[DFT-r2SCAN] Pt6Zn5Ga in Immm, no. 71: resistivity–mean free path product along the worst axis = 17.4 ×10⁻¹⁶ Ω m²
[DFT-r2SCAN] Y4Ir3Ag in P4/mmm, no. 123: resistivity–mean free path product along the worst axis = 21.1 ×10⁻¹⁶ Ω m²
[DFT-r2SCAN] Sc2CoAuGa4 in Amm2, no. 38: resistivity–mean free path product along the worst axis = 31.1 ×10⁻¹⁶ Ω m²
[DFT-r2SCAN] NbRhSi in Pnma: resistivity–mean free path product along the worst axis = 57.8 ×10⁻¹⁶ Ω m²
[DFT-r2SCAN] MgZrRh in Pnma, no. 62: resistivity–mean free path product along the worst axis = 20.0 ×10⁻¹⁶ Ω m²
[DFT-r2SCAN] Ga3Ge in I4/mmm, no. 139: resistivity–mean free path product along the worst axis = 6.33 ×10⁻¹⁶ Ω m²
[DFT-r2SCAN] ZrFe6Sn6 in P6/mmm, no. 191: resistivity–mean free path product along the worst axis = 106 ×10⁻¹⁶ Ω m²
[DFT-r2SCAN] Sc5CuAu4 in P4/mmm, no. 123: resistivity–mean free path product along the worst axis = 16.0 ×10⁻¹⁶ Ω m²